First-principles data

When a C atom (in C12H33N4Ti; bonded to 3 H and N; one of 4 alike) of reacted Ti(NEtMe)4 (turned into C12H33N4Ti (with H from the slab, on O)) on α-cristobalite SiO₂(101) with 4.9 Q³ silanols/nm² (at a coverage of 0.61/nm²) is calculated with PBEsol ΔSCF on r2SCAN+rVV10 geometries (remark: not checked against measurements; other products may be lower), the core-level C 1s binding-energy shift (relative to C bonded to 3 H and N in gaseous Ti(NEtMe)4) is -0.11 eV.